Calculated properties

| Formula | Space group | Case | Functional | Result |
|---|---|---|---|---|
| ZnScZr₂ | P4mm | - | AM05 | density of electronic states g(E) within roughly 0.2 eV on either side of the Fermi level 1.121 states/eV per atom; Fermi-surface average of vF 2.017 10⁵ m/s |
| 1T-silicon ditelluride | - | -2% uniaxial strain along [11-20] | BEEF-vdW | density of electronic states g(E) within roughly 0.2 eV on either side of the Fermi level 0.456 states/eV per atom; Fermi-surface average of vF 5.220 10⁵ m/s; elastic strain energy 1.612 meV/atom; axial stress under uniaxial loading (tensile positive) -0.982 GPa |
| LaPd₂B₂C | I4/mmm | - | r²SCAN+SOC | density of electronic states g(E) within roughly 0.2 eV on either side of the Fermi level 0.338 states/eV per atom |
| Ti₂Se | P6₃/mmc | - | BEEF-vdW | density of electronic states g(E) within roughly 0.2 eV on either side of the Fermi level 0.686 states/eV per atom |
| IrNi₄ | I4/m | - | DFT-PBEsol | density of electronic states g(E) within roughly 0.2 eV on either side of the Fermi level 1.725 states/eV per atom; DOS spin polarization near EF 0.16 %; modulus of rigidity (Hill average) 112.2 GPa; aggregate Young's modulus Y (VRH) 293.1 GPa; elastic stiffness coefficient c11 371.6 GPa; elastic stiffness coefficient c12 185.3 GPa |
| Pt₂NiCuAl₂ | R3m | +6.75% shear strain between [1-100] and [11-20] | rMS-RPBEl | density of electronic states g(E) within roughly 0.2 eV on either side of the Fermi level 0.522 states/eV per atom; elastic strain energy 1.393 meV/atom; shear stress τ 0.634 GPa |
| BaAu₂Ga₂ | I4/mmm | +2.25% uniaxial strain along [001], other dimensions held | mBEEF | density of electronic states g(E) within roughly 0.2 eV on either side of the Fermi level 0.510 states/eV per atom; elastic strain energy 3.288 meV/atom; axial stress under uniaxial loading (tensile positive) 1.582 GPa |
| Mo2Ru4AgAl | R-3m | on the lattice of Mo2Ru4CuAl | DFT-HSE06 | density of electronic states g(E) within roughly 0.2 eV on either side of the Fermi level 0.144 states/eV per atom |